First-principles data

amorphous oxide of In and Zn in the atomic ratio 1:5, O atom (bonded to 3 Zn; to 4 Zn without the defect; 1.63 Å from the defect) at interstitial H (charge +1; as a hydroxyl; nearest metals Zn at 2.3 Å, Zn at 2.4 Å, Zn at 2.8 Å, Zn at 2.8 Å and Zn at 2.8 Å); HSE06 on r2SCAN geometries (remark: such values missed their lab check; a learned potential made the glass); quadrupole coupling C_Q of ¹⁷O 3.76 MHz